Simulation summary

| Compound | Case | Method | Remark | Height above the adsorbate-free surface's top heavy atom [Å] |
|---|---|---|---|---|
| OH-terminated m-HfO2(-111) (terminal OH: 2.3 nm⁻², bridging OH: 2.3 nm⁻²) | Zr atom (in C7H12NOZr; bonded to O, N and 5 C, and to 2 O of the surface) of the adsorbed product of the step O-Zr(C5H5)(NMe2)2* + H2O → O-Zr(C5H5)(NMe2)(OH)* + HNMe2 (earlier: ZrCp(NMe2)3 binds at O-H and loses NMe2 as HNMe2), surface coverage 0.76 nm⁻² | r²SCAN+rVV10 | the product may have lower forms | 0.9 |